r²SCAN run on defect complex of an oxygen vacancy and an added sulfur atom near the a-SiO2/a-InGaZnO4 heterointerface, z = 0.8 Å into amorphous InGaZnO4, with z = 0 at interface 1 (remark: one site in one model; the glass itself may hold the carrier; includes a wider rearrangement of the stack; an unsure charge correction; the same calculation in HSE06 missed its lab check) finished: E(+4/+2) − E_V, with E_V of amorphous InGaZnO4 = 0.80 eV